DFT results

MnRh12Ir3 (P4/mmm); r2SCAN meta-GGA; mean Bader basin volume (Mn) 10.0 Å³; mean Bader basin volume (Rh) 13.8 Å³; mean Bader basin volume (Ir) 15.3 Å³